the aqueous cleavage of the Ti-O bond of TiF3-OTi(OH)3 (a cluster model of TiO2) by OH⁻, 3 further explicit waters, etchant at 1 mol/L, hydrolysis / PBE0-D3(BJ)/SMD//B3LYP-D4 (remark: this method missed its lab check; the metal has fewer neighbors than in many solids, so may react far more easily than its film; the metal may hold too few waters; ωB97M-V's barriers on metals are below measured ones; forms with a further bridge, which can be much lower, were left out) / Gibbs energy of activation at 25 °C taken as the largest increase from the reactants or any preceding minimum: 41.4 kJ/mol / log10 of the pseudo-first-order Eyring rate constant per bond in s⁻¹ at 25 °C and 1 mol/L etchant: 5.5
the aqueous cleavage of the Ga-P bond of Ga(OH)2(H2O)-PH2 (a cluster model of GaP) by water, 1 further explicit water, in pure water, hydrolysis / r2SCAN-D4/SMD//B3LYP-D4 (remark: this method missed its lab check; the metal has fewer neighbors than in many solids, so may react far more easily than its film; the metal may hold too few waters; ωB97M-V's barriers on metals are below measured ones) / Gibbs energy of activation at 25 °C taken as the largest increase from the reactants or any preceding minimum: 56.1 kJ/mol / log10 of the per-bond transition state theory rate in s⁻¹ at 25 °C in pure H2O: 3.0
the aqueous cleavage of the Si-O bond of Si(OH)2F-OH by HF2⁻, 3 further explicit waters, etchant at 1 mol/L, associative path / PBE0-D3(BJ)/SMD//B3LYP-D4 (remark: this method missed its lab check) / Gibbs energy of activation at 25 °C taken as the largest increase from the reactants or any preceding minimum: 32.9 kJ/mol / log10 of the pseudo-first-order Eyring rate constant per bond in s⁻¹ at 25 °C and 1 mol/L etchant: 7.0
SiON wet-etch step in which HF and H3O⁺ jointly cleave the Si-N bond of the model cluster Si(OSiH3)(NH2)2-NHSiH3 in water, associative alternative to the most favorable pathway found, 1 M etchant as a preformed complex, 3 added explicit waters / ωB97M-V/SMD//B3LYP-D4 (remark: this method missed its lab check; ωB97M-V's Si-N barriers are far below those from measured etch rates) / Gibbs energy of activation at 25 °C taken as the largest increase from the reactants or any preceding minimum: 25.5 kJ/mol
Ge–N bond scission by HF(aq) in the Ge(OH)3-NH2 cluster model of an oxidized Ge nitride surface, plus 3 explicit H2O, etchant conc. 1 M, proceeding associatively / PBE0-D3(BJ)/SMD//B3LYP-D4 (remark: this method missed its lab check; a structure keeps a stray imaginary mode) / Gibbs energy of activation at 25 °C taken as the largest increase from the reactants or any preceding minimum: 36.4 kJ/mol / log10 of the pseudo-first-order Eyring rate constant per bond in s⁻¹ at 25 °C and 1 mol/L etchant: 6.4
aqueous oxidation of the Si-Si bond of SiF-Si across the dimer of a nine-atom cage cut from Si(100) and capped with H (a cluster model of silicon) by H2O2, 3 additional explicit water molecules, 1 M etchant, stepwise oxidation / LC-ωPBE-D3(BJ)/SMD//B3LYP-D4 (remark: this method missed its lab check) / Gibbs energy of activation at 25 °C taken as the largest increase from the reactants or any preceding minimum: 105.5 kJ/mol / log10 of the pseudo-first-order Eyring rate constant per bond in s⁻¹ at 25 °C and 1 mol/L etchant: -5.7
aqueous cleavage of the Ga-N bond of [Ga(OH)3-NH2]⁻ (a cluster model of GaN in an alkali) by HF with H3O⁺, 3 extra explicit H2O, [preassociated etchant] = 1 M, via initial coordination of the entering group to the metal / PBE0-D3(BJ)/SMD//B3LYP-D4 (remark: this method missed its lab check; the metal has fewer neighbors than in many solids, so may react far more easily than its film; the metal may hold too few waters; ωB97M-V's barriers on metals are below measured ones) / Gibbs energy of activation at 25 °C taken as the largest increase from the reactants or any preceding minimum: 39.5 kJ/mol / base-10 logarithm of the per-bond Eyring rate in s⁻¹ at 25 °C and a pre-associated etchant concentration of 1 mol L⁻¹: 5.9
aqueous cleavage of the Si-O bond of Si(CH(CH3)2)(OH)2-OSiH3 (a cluster model of a low-k film or a silane's monolayer) by HF2⁻, plus 3 explicit H2O, etchant conc. 1 M, proceeding associatively / ωB97M-V/C-PCM//B3LYP-D4 (remark: this method missed its lab check) / Gibbs energy of activation at 25 °C taken as the largest increase from the reactants or any preceding minimum: 63.9 kJ/mol / log10 of the pseudo-first-order Eyring rate constant per bond in s⁻¹ at 25 °C and 1 mol/L etchant: 1.6
Si–N bond-breaking reaction between HF2⁻ and a cluster mimicking silicon nitride (Si(NH2)2(OH)-NH2) under aqueous conditions, extra explicit waters: 3, etchant: 1 M, mechanism: associative, path: alternative to the lowest found / DLPNO-CCSD(T)/CBS//B3LYP-D4 plus ωB97M-V/SMD solvation (remark: this method missed its lab check; ωB97M-V's Si-N barriers are far below those from measured etch rates) / Gibbs energy of activation at 25 °C taken as the largest increase from the reactants or any preceding minimum: 42.7 kJ/mol
aqueous Ge(OH)2F-OSiH3 + HF reaction (Ge–O cleavage, SiGe oxide cluster model), plus 3 explicit H2O, etchant conc. 1 M, proceeding associatively / LC-ωPBE-D3(BJ)/SMD//B3LYP-D4 (remark: this method missed its lab check) / Gibbs energy of activation at 25 °C taken as the largest increase from the reactants or any preceding minimum: 35.6 kJ/mol / log10 of the pseudo-first-order Eyring rate constant per bond in s⁻¹ at 25 °C and 1 mol/L etchant: 6.6
the aqueous cleavage of the Ga-O bond of GaF2(H2O)-OGa(OH)2(H2O) (a cluster model of Ga2O3) by HCl, 3 further explicit waters, etchant at 1 mol/L, its parts already together, a path on which the metal first binds the new group / LC-ωPBE-D3(BJ)/SMD//B3LYP-D4 (remark: this method missed its lab check; the metal has fewer neighbors than in many solids, so may react far more easily than its film; the metal may hold too few waters; ωB97M-V's barriers on metals are below measured ones; forms with a further bridge, which can be much lower, were left out) / Gibbs energy of activation at 25 °C taken as the largest increase from the reactants or any preceding minimum: 40.4 kJ/mol / base-10 logarithm of the per-bond Eyring rate in s⁻¹ at 25 °C and a pre-associated etchant concentration of 1 mol L⁻¹: 5.7
OH⁻-mediated Si–N bond scission in the SiCN model cluster Si(CH3)3-NHSiH3 in water, plus 3 explicit H2O, etchant conc. 1 M, proceeding associatively / r2SCAN-D4/SMD//B3LYP-D4 (remark: this method missed its lab check; ωB97M-V's Si-N barriers are far below those from measured etch rates) / Gibbs energy of activation at 25 °C taken as the largest increase from the reactants or any preceding minimum: 86.1 kJ/mol / log10 of the pseudo-first-order Eyring rate constant per bond in s⁻¹ at 25 °C and 1 mol/L etchant: -2.3
Si-O cleavage by aqueous acetic acid in a Si(OH)F2-OSiH3 cluster representing SiO2, extra explicit waters: 3, etchant: 1 M, mechanism: associative, path: alternative to the lowest found / ωB97M-V/SMD//B3LYP-D4 (remark: this method missed its lab check) / Gibbs energy of activation at 25 °C taken as the largest increase from the reactants or any preceding minimum: 74.0 kJ/mol
the aqueous cleavage of the Ge-Si bond of Ge(SiH3)(OH)2-SiH3 (a cluster model of SiGe) by HF with acetic acid, 3 further explicit waters, etchant at 1 mol/L, its parts already together, an alternative to the lowest path found, associative path / PBE0-D3(BJ)/SMD//B3LYP-D4 (remark: this method missed its lab check; rough, as a constrained structure stands in for a saddle; ωB97M-V's barriers for Ge and SiGe are far above those from measured etch rates) / Gibbs energy of activation at 25 °C taken as the largest increase from the reactants or any preceding minimum: 143.6 kJ/mol
oxidation of the Si-Si linkage in SiH2(OH)-SiH2OH (a molecular model of silicon) in aqueous media with H2O2 as the oxidant, 3 additional explicit water molecules, 1 M etchant, stepwise oxidation / PBE0-D3(BJ)/SMD//B3LYP-D4 (remark: this method missed its lab check) / Gibbs energy of activation at 25 °C taken as the largest increase from the reactants or any preceding minimum: 75.5 kJ/mol / log10 of the pseudo-first-order Eyring rate constant per bond in s⁻¹ at 25 °C and 1 mol/L etchant: -0.4
the aqueous cleavage of the Ga-O bond of Ga(OH)2(H2O)-OSi(OH)3 (a cluster model of a silicate of Ga) by HF2⁻, 3 further explicit waters, etchant at 1 mol/L, a path on which the metal first binds the new group / LC-ωPBE-D3(BJ)/SMD//B3LYP-D4 (remark: this method missed its lab check; the metal has fewer neighbors than in many solids, so may react far more easily than its film; the metal may hold too few waters; ωB97M-V's barriers on metals are below measured ones; forms with a further bridge, which can be much lower, were left out) / Gibbs energy of activation at 25 °C taken as the largest increase from the reactants or any preceding minimum: 34.5 kJ/mol / log10 of the pseudo-first-order Eyring rate constant per bond in s⁻¹ at 25 °C and 1 mol/L etchant: 6.8
OH⁻-mediated Si–N bond scission in the SiCN model cluster Si(OH)3-NHCH3 in water, plus 3 explicit H2O, etchant conc. 1 M, proceeding associatively / PBE0-D3(BJ)/SMD//B3LYP-D4 (remark: this method missed its lab check; ωB97M-V's Si-N barriers are far below those from measured etch rates) / Gibbs energy of activation at 25 °C taken as the largest increase from the reactants or any preceding minimum: 53.3 kJ/mol / log10 of the pseudo-first-order Eyring rate constant per bond in s⁻¹ at 25 °C and 1 mol/L etchant: 3.5
reaction SiH2(OH)-Si(SiH3)3 + H2O (Si-Si cleavage, aqueous, Si cluster model), pure water, 3 explicit water molecules added, direct reaction, no adduct formed / ωB97M-V/C-PCM//B3LYP-D4 (remark: this method missed its lab check) / Gibbs energy of activation at 25 °C taken as the largest increase from the reactants or any preceding minimum: 84.9 kJ/mol / log10 of the per-bond transition state theory rate in s⁻¹ at 25 °C in pure H2O: -2.1
the aqueous cleavage of the Si-O bond of Si(OH)2-O in the ring Si(OH)2O(Si(OH)2O)2 (a cluster model of strained SiO2) by OH⁻, 3 further explicit waters, etchant at 1 mol/L, an alternative to the lowest path found, associative path / ωB97M-V/SMD//B3LYP-D4 (remark: this method missed its lab check) / Gibbs energy of activation at 25 °C taken as the largest increase from the reactants or any preceding minimum: 61.0 kJ/mol
aqueous cleavage of the Si-O bond of Si(OH)3-OH by H2O2 (keeping its O-O bond), plus 3 explicit H2O, etchant conc. 1 M, proceeding associatively / ωB97M-V/SMD//B3LYP-D4 (remark: this method missed its lab check) / Gibbs energy of activation at 25 °C taken as the largest increase from the reactants or any preceding minimum: 77.3 kJ/mol / log10 of the pseudo-first-order Eyring rate constant per bond in s⁻¹ at 25 °C and 1 mol/L etchant: -0.8 / log_10 of the per-bond second-order Eyring rate constant (M⁻¹ s⁻¹) at 25 °C in the dilute limit: -0.8
Si–N bond-breaking reaction between HF2⁻ and a cluster mimicking silicon nitride (Si(NH2)2(OH)-N(SiH3)2) under aqueous conditions, plus 3 explicit H2O, etchant conc. 1 M, proceeding associatively / ωB97M-V/C-PCM//B3LYP-D4 (remark: this method missed its lab check; probably overstates the barrier, as another protonated group would leave first; ωB97M-V's Si-N barriers are far below those from measured etch rates) / Gibbs energy of activation at 25 °C taken as the largest increase from the reactants or any preceding minimum: 64.2 kJ/mol / log10 of the pseudo-first-order Eyring rate constant per bond in s⁻¹ at 25 °C and 1 mol/L etchant: 1.6
Si-O bond-breaking step in wet etching of low-k SiCOH (modeled by the Si(OSiH3)(CH3)2-OSiH3 cluster) by aqueous HF2⁻, plus 3 explicit H2O, etchant conc. 1 M, proceeding associatively / ωB97M-V/C-PCM//B3LYP-D4 (remark: this method missed its lab check) / Gibbs energy of activation at 25 °C taken as the largest increase from the reactants or any preceding minimum: 85.8 kJ/mol / log10 of the pseudo-first-order Eyring rate constant per bond in s⁻¹ at 25 °C and 1 mol/L etchant: -2.2
the aqueous cleavage of the Si-C bond of Si(CH3)3-CH3 (a cluster model of a low-k organosilicate) by HF, 3 further explicit waters, etchant at 1 mol/L, direct path with no adduct / PBE0-D3(BJ)/SMD//B3LYP-D4 (remark: this method missed its lab check) / Gibbs energy of activation at 25 °C taken as the largest increase from the reactants or any preceding minimum: 161.6 kJ/mol / log10 of the pseudo-first-order Eyring rate constant per bond in s⁻¹ at 25 °C and 1 mol/L etchant: -15.5
Si–H bond cleavage by H2O in the Si(GeH3)2(OH)–H cluster model of SiGe in aqueous solution, extra explicit H2O: 3, medium: pure water, mechanism: direct with no adduct, not the lowest path found / ωB97M-V/C-PCM//B3LYP-D4 (remark: this method missed its lab check) / Gibbs energy of activation at 25 °C taken as the largest increase from the reactants or any preceding minimum: 117.2 kJ/mol
aqueous cleavage of the Si-H bond of SiH-H on an edge of a ten-atom cage cut from silicon and capped with H, as on a (100) face (a cluster model of silicon) by OH⁻, plus 3 explicit H2O, etchant conc. 1 M, proceeding associatively / ωB97M-V/C-PCM//B3LYP-D4 (remark: this method missed its lab check) / Gibbs energy of activation at 25 °C taken as the largest increase from the reactants or any preceding minimum: 67.5 kJ/mol / log10 of the pseudo-first-order Eyring rate constant per bond in s⁻¹ at 25 °C and 1 mol/L etchant: 1.0
HF2⁻-mediated Si–N bond scission in the SiCN model cluster Si(NH2)3-NHCH3 in water, plus 3 explicit H2O, etchant conc. 1 M, proceeding associatively / r2SCAN-D4/SMD//B3LYP-D4 (remark: this method missed its lab check; ωB97M-V's Si-N barriers are far below those from measured etch rates) / Gibbs energy of activation at 25 °C taken as the largest increase from the reactants or any preceding minimum: 23.3 kJ/mol / log10 of the pseudo-first-order Eyring rate constant per bond in s⁻¹ at 25 °C and 1 mol/L etchant: 8.7
Si-H scission by HF (aq., Si(SiH3)F2-H cluster for Si), plus 3 explicit H2O, etchant conc. 1 M, proceeding associatively / PBE0-D3(BJ)/SMD//B3LYP-D4 (remark: this method missed its lab check) / Gibbs energy of activation at 25 °C taken as the largest increase from the reactants or any preceding minimum: 45.9 kJ/mol / log10 of the pseudo-first-order Eyring rate constant per bond in s⁻¹ at 25 °C and 1 mol/L etchant: 4.8
Si-C bond breaking by HF in the water-solvated Si(OH)3-CH3 cluster model of a low-permittivity organosilicate, 3 further explicit waters, etchant at 1 mol/L, a second alternative to the lowest path found, dissociative path / PBE0-D3(BJ)/SMD//B3LYP-D4 (remark: this method missed its lab check; rough, as a constrained structure stands in for a saddle) / Gibbs energy of activation at 25 °C taken as the largest increase from the reactants or any preceding minimum: 173.3 kJ/mol
HF2⁻-mediated Al–N bond scission in the AlN model cluster Al(OH)2(H2O)-NHAl(OH)2(H2O) in water, with 3 extra explicit water molecules and 1 M etchant, route where the new group first attaches to the metal / DLPNO-CCSD(T)/CBS//B3LYP-D4 plus ωB97M-V/SMD solvation (remark: this method missed its lab check; the metal has fewer neighbors than in many solids, so may react far more easily than its film; the metal may hold too few waters; ωB97M-V's barriers on metals are below measured ones; forms with a further bridge, which can be much lower, were left out) / Gibbs energy of activation at 25 °C taken as the largest increase from the reactants or any preceding minimum: 48.6 kJ/mol / log10 of the pseudo-first-order Eyring rate constant per bond in s⁻¹ at 25 °C and 1 mol/L etchant: 4.3
Si–Si bond scission by aqueous OH⁻ in Si(SiH3)(SnH3)(OH)-SiH3 (SiGeSn cluster model), plus 3 explicit H2O, etchant conc. 1 M, proceeding associatively / PBE0-D3(BJ)/SMD//B3LYP-D4 (remark: this method missed its lab check) / Gibbs energy of activation at 25 °C taken as the largest increase from the reactants or any preceding minimum: 56.9 kJ/mol / log10 of the pseudo-first-order Eyring rate constant per bond in s⁻¹ at 25 °C and 1 mol/L etchant: 2.8
OH⁻-mediated Si–Ge bond scission in the SiGe model cluster SiH2F-GeH3 in water, plus 3 explicit H2O, etchant conc. 1 M, proceeding associatively / ωB97M-V/C-PCM//B3LYP-D4 (remark: this method missed its lab check; rough, as its top isn't a saddle; ωB97M-V's barriers for Ge and SiGe are far above those from measured etch rates) / Gibbs energy of activation at 25 °C taken as the largest increase from the reactants or any preceding minimum: 44.5 kJ/mol / log10 of the pseudo-first-order Eyring rate constant per bond in s⁻¹ at 25 °C and 1 mol/L etchant: 5.0
the aqueous cleavage of the Si-N bond of Si(NH2)2(OH)-NH2 (a cluster model of silicon nitride) by water (helped by H3PO4), 3 further explicit waters, etchant at 1 mol/L, a second alternative to the lowest path found, associative path / r2SCAN-D4/SMD//B3LYP-D4 (remark: this method missed its lab check; ωB97M-V's Si-N barriers are far below those from measured etch rates) / Gibbs energy of activation at 25 °C taken as the largest increase from the reactants or any preceding minimum: 35.0 kJ/mol